DFT results

| Crystal | Space group | Method | Remark | Mean atomic volume [A^3/atom] |
|---|---|---|---|---|
| CuNiPdSn | F-43m, No. 216 | DFT (PBEsol) | - | 14.1 |
| InNaS4Zn2 | Cm, No. 8 | r2SCAN meta-GGA | - | 22.5 |
| Hg2MgSe4Zn | I-42m, No. 121 | PET-OMat-S (machine-learned potential) | - | 27.9 |
| Ti2Pt2SeS3Te4 | P1 | rev-vdW-DF2 | doubtful: it relaxed to a cell whose proportions differ from the given one's by over 8% | 22.6 |
| La4O9Sr3 | R3, No. 146 | HSE06 hybrid DFT | - | 18.5 |
| Se2Y3 | R-3m, No. 166 | r2SCAN meta-GGA | - | 26.7 |
| MnAuCuAl | F-43m | DFT (PBEsol) | - | 14.1 |
| AlBCu2S4 | I-4, No. 82 | r²SCAN+rVV10 | - | 16.0 |
| NbVW2Si2C6 | Cm | PET-OMAD-S (machine-learned potential) | - | 11.8 |
| Ag5CuNiZn | Pmmm, No. 47 | MACE-MPA-0 (machine-learned potential) | - | 15.9 |
| CaSe2Sn | P4/mmm, No. 123 | r2SCAN meta-GGA | - | 26.8 |
| F7RbTl2 | Cmmm, No. 65 | HSE06 hybrid DFT | - | 17.0 |